## RuAg2SOF4 in Cm
rev-vdW-DF2 results
remark: doubtful: the cell and its end members may not have kept one structure
energy of mixing from RuAg2O2F4 and RuAg2S2F4 in the C2/m structure: 58.76 meV/atom